Calculated properties

* (CH3)3CNH2 on the (111) surface of molybdenum: rev-vdW-DF2 vibrational zero-point energy change accompanying adsorption 0.04 eV, sum of net atomic Bader charges over the adsorbate 0.00 e, work function change upon adsorption at one adsorbate per 1.2 nm² -0.77 eV, highest harmonic wavenumber of the adsorbate 3333 cm⁻¹
* gaseous MnCl2, name: manganese dichloride: ωB97M-V//ωB97X-D3(BJ) Mn 4s contribution to the orbital occupied by the extra electron at the optimized anion geometry 53 %, Mn 3d contribution to the orbital occupied by the extra electron at the optimized anion geometry 43 %, r.m.s. radius of the attached electron's orbital in the geometry-optimised anion 1.8 Å
* otherwise bare Si(001)-(2×1) with one Sn atom immediately beneath the site, reaction Cl* + H* → HCl(g) (recombinative desorption) at the two atoms of one dimer (Si-Cl and Si-H), 2.36 nm² surface cell: r2SCAN+rVV10 (remark: the saddle may be that of another motion) zero-point vibrational energy correction to the barrier height -0.05 eV
* the reaction CH3O* → CH3* + O* on Si-terminated IrSi(011) (axes b < a < c): optB88-vdW//rev-vdW-DF2 (remark: not checked against measurements) reaction energy for separately adsorbed reactants and products 0.13 eV
* interstitially incorporated Zn in amorphous Al3O3N, q = +2, E_F = E_g/2 above the VBM, average of the lowest-energy sites of all cells: DFT (r2SCAN) (remark: not checked against measurements; a learned potential made the glass; the glass settled further in some cells) formation energy with μ_Zn = E(bulk Zn) 1.34 eV, incorporation energy relative to an isolated Zn atom -0.14 eV
* decomposition of adsorbed Mo(OH)N to adsorbed MoN and OH over the Mo/N-terminated (001) surface of β-Mo2N: r2SCAN+rVV10//rev-vdW-DF2 (remark: the same calculation in rev-vdW-DF2 missed its lab check) activation barrier relative to the adsorbed reactant 1.39 eV
* a-InGaZnO4 at a low density of 4.75 g/cm³, O atom (bonded to 1 In, 1 Ga and 1 Zn; 2.80 Å from the defect) at interstitial H (charge -1; as H on metal; nearest metals Ga at 1.6 Å, In at 2.9 Å, Zn at 2.9 Å, In at 3.1 Å and Zn at 3.1 Å): DFT (r2SCAN) (remark: not checked against measurements; a learned potential made the glass; the structure isn't a minimum in HSE06; usually not the lowest form at this charge; includes a lasting rearrangement of the glass; without the cell's charged background, about 0.2 eV higher per unit of positive charge; with the core hole its sign may differ) O 1s binding energy shift without final-state effects, relative to the O average in the defect-free film -0.32 eV, initial-state contribution to the O 1s binding energy shift, referenced to the same atom with no defect present -0.17 eV
* a free-standing (001) film of 7 cation layers cut from brookite (Pbca) TiO2, indexed on a 9.2 × 5.4 × 5.1 Å cell, bare: LDA on r2SCAN+rVV10 geometries (remark: not checked against measurements; these methods wrongly put other TiO2 phases below rutile) formation energy from the bulk rutile polymorph (P42/mnm) 264.4 meV per cation, bulk transformation energy from rutile (P42/mnm) to the polymorph from which the slab was cut -31.7 meV per cation
* gas-phase dissociation AcOMe → CH3C(O)OCH2 + H, parent molecule: methyl acetate: CCSD(T)//ωB97X-D3(BJ) (remark: not checked against measurements; a structure keeps a stray imaginary mode) 0 K bond dissociation energy 4.21 eV
* gas-phase reaction Si(CH3)4 + HCOOH → Si(CH3)3(OCHO) + CH4: transition-state theory with Eckart tunneling on PBE0-D3(BJ)//ωB97X-D3(BJ) (remark: the same calculation in ωB97M-V missed its lab check on rates) log10 of the bimolecular rate constant in cm³/(molecule·s) at 100 °C (high-pressure limit) -37.0, log10 of the bimolecular rate constant in cm³/(molecule·s) at 200 °C (high-pressure limit) -32.3, log10 of the bimolecular rate constant in cm³/(molecule·s) at 300 °C (high-pressure limit) -29.1, log10 of the bimolecular rate constant in cm³/(molecule·s) at 400 °C (high-pressure limit) -26.9
* HOCH2CH2O + H channel of gas-phase HOCH2CH2OH dissociation, parent molecule: ethylene glycol: PBE0-D3(BJ)//ωB97X-D3(BJ) (remark: not checked against measurements) 0 K bond dissociation energy 4.22 eV
* wurtzite AlN (P63mc, no. 186), P_N, charge +1, spin 1/2, about C3v symmetry, nucleus: Al with 4 N at 1.90 to 1.91 Å, 3.1 Å from the atom with the most spin: DD-PBE0 on HSE06 geometries (remark: the isotropic part lacks core polarization) isotropic hyperfine parameter a for ²⁷Al 6.42 MHz, ²⁷Al anisotropic hyperfine constant b (A∥ = a + 2b) 0.21 MHz
* diamond (C), Cu_C, charge state -1, 2 unpaired electrons, free-carrier scattering neglected: r2SCAN + T-matrix and Boltzmann transport (remark: this method missed its lab check on dopants that give free carriers; leaves out scattering by the defect's spin or reorientation; rough, as it's largely extrapolated to long waves; rough, as its spin state depends on the k-points) κ_lat(300 K) at a defect concentration of 1×10²¹ cm⁻³ 120 W/(m K)
* gas-phase dissociation MoCl(OEt)⁻ → MoCl⁻ + OEt: ωB97M-V//ωB97X-D3(BJ) (remark: not checked against measurements; a ground state's spin is unsure; a structure keeps a stray imaginary mode) E_diss at 0 K 3.79 eV
* wurtzite AlN with Mg on 25% of the cation sites and Hf on 25% of the cation sites, stress-free, one quasi-random Al24Mg12Hf12N48 cell, single domain: DFT-PBEsol (remark: not checked against measurements) piezoelectric coefficient e33 3.51 C m⁻², piezoelectric coefficient e31 -0.75 C m⁻², piezoelectric coefficient e15 -0.25 C m⁻², e31,f -4.06 C m⁻²
* Ta(CH3O)3(NH2)*-to-Ta(CH3OH)(CH3O)2(NH)* step on an ε-TaN(10-11) slab terminated by N atoms: rev-vdW-DF2 (remark: this method missed its lab check) activation barrier relative to the adsorbed reactant 1.13 eV
* amorphous In-Ga-Zn oxide (In:Ga:Zn = 5:1:6), O atom (bonded to 2 In and 2 Zn at 1.97 to 2.18 Å), defect-free, quenched sample 2: LAK on r2SCAN geometries (remark: such values missed their lab check; a learned potential made the glass) C_Q(¹⁷O) -1.30 MHz
* InGaZnO4 (R3m) with Nb on 11.1% of the Ga sites (1.4×10²¹ cm⁻³), crystal with Ga and Zn in separate layers, periodic array of neutral dopants, at the undoped r2SCAN lattice, site symmetry m, no spin-orbit coupling: DFT (r2SCAN) (remark: not checked against measurements; another form is close in energy, and other methods may prefer it) doping-induced valence band edge shift (aligned at the host cores) -0.059 eV, spectral weight retained by the valence band edge 96 %, Nb character of the VBM 0.3 %, VB edge exchange splitting (minority spin minus majority spin) 0.008 eV, CBM energy of the doped crystal relative to the pristine CBM, after alignment at the host cores 0.051 eV, Bloch character retained by the conduction band edge 96 %
* the gas-phase reaction Al(NEtMe)3 + NH3 → Al(NH2)(NEtMe)2 + HNEtMe: CCSD(T)//PBE0-D3(BJ) (remark: not checked against measurements) ΔH(298 K) of reaction -4.4 kJ mol⁻¹
* MoS2/WS2/WS2 trilayer with AbA BaB AbA stacking (bottom to top), stacking written from the bottom layer up, anion sites capitalized, lattice mismatch fully accommodated by strain: optB86b-vdW (remark: not checked against measurements) valence band edge referenced to the upper vacuum level -5.436 eV, conduction band minimum relative to the top vacuum level -4.343 eV
* SiC (P63mc, no. 186), F_C at the Si-core 30° Shockley partial in the basal plane, 4H polytype, Burgers vector 1/3⟨1-100⟩, line along ⟨11-20⟩, glide plane (0001), core structure: glide set, with its core atoms paired along the line, one defect per 12.3 Å of line: DFT (r2SCAN) (remark: this method missed its lab check in Si) defect–dislocation binding energy for q = +1, positive for attraction 1.82 eV, defect–dislocation binding energy for q = 0, positive for attraction 2.07 eV, defect–dislocation binding energy for q = -1, positive for attraction 2.90 eV
* the gas-phase dissociative electron attachment e⁻ + SnH2F → SnH2⁻ + F: ωB97M-V//ωB97X-D3(BJ) (remark: not checked against measurements) E_th (thermochemical, 0 K) 2.73 eV
* isolated Ru adatom on Ru(0001): r2SCAN+rVV10 (remark: functionals disagree on its spin) shortest interatomic distance to Ru at the top of the lowest hopping barrier 2.39 Å, height h at the TS of the most favorable hop, above the top atom of the clean surface 1.91 Å, QTAIM (Bader) charge at the saddle point of the lowest-barrier hop 0.06 e, absolute Hirshfeld spin moment of the adatom at the saddle point of the easiest hop 2.10 μ_B
* Al(Me-amd)(C2H5)2 adsorbed on Al/Sc-terminated Al3Sc(111), Me-amd: N,N'-dimethylacetamidinate: r2SCAN+rVV10//rev-vdW-DF2 (remark: the same calculation in rev-vdW-DF2 missed its lab check) adsorbate binding energy (negative = attractive) -1.48 eV, ΔE_f [Al(s), CH4(g), NH3(g), H2(g) reference] 5.53 eV